DFT results

GGA-PBEsol predicts that the (111) face of cuprite-type Ag2O (8.1-Å-thick slab) has a mean distance to the nearest neighbour of 2.050 Å, a distance between the film's outermost nuclei of 6.749 Å and a shortest distance between two atoms of 2.022 Å.
GGA-PBEsol gives the (101) face of EuCo2As2 (europium cobalt arsenide) (I4/mmm) (7.4-Å-thick slab) a mean distance to the nearest neighbour of 2.393 Å, a distance between the film's outermost nuclei of 6.449 Å and a shortest distance between two atoms of 2.214 Å.
GGA-PBEsol gives a (10-10)-oriented slab of PtTe2 (platinum telluride) (t ≈ 14 Å, outermost Te atoms replaced with Se) a mean distance to the nearest neighbour of 2.615 Å, a height between the outermost atoms of 12.09 Å and a distance from a replaced site to the nearest atom of the rest of the film of 2.531 Å.
GGA-PBE predicts that a (0001)-oriented slab of Zn (t ≈ 7 Å, outermost Zn atoms replaced with Al) has a mean distance to the nearest neighbour of 2.633 Å, a height between the outermost atoms of 4.846 Å and a distance from a replaced site to the nearest atom of the rest of the film of 2.860 Å.
GGA-PBE gives the (010) surface of NbW (Cmme) (9.1 Å film) a mean distance to the nearest neighbour of 2.744 Å, a distance between the film's outermost nuclei of 6.891 Å and a shortest distance between two atoms of 2.700 Å.
GGA-PBEsol gives a 2D sheet of Hf2ZrS6 (hafnium zirconium sulfide) a mean distance to the nearest neighbour of 2.528 Å, a height between the outermost atoms of 2.899 Å, a lattice constant a of 3.606 Å, a lattice constant b of 18.73 Å and a mean distance from S to its 3 nearest neighbours of 2.534 Å.
GGA-PBEsol gives the (010) face of CoCuSi2 (cobalt copper silicide) (Pmc2_1) (16.9-Å-thick slab) a mean distance to the nearest neighbour of 2.281 Å, a distance between the film's outermost nuclei of 15.66 Å and a shortest distance between two atoms of 2.233 Å.
GGA-PBEsol predicts that the (110) face of VNiP (vanadium nickel phosphide) (F-43m) (5.7-Å-thick slab) has a mean distance to the nearest neighbour of 2.282 Å, a distance between the film's outermost nuclei of 3.877 Å and a shortest distance between two atoms of 2.229 Å.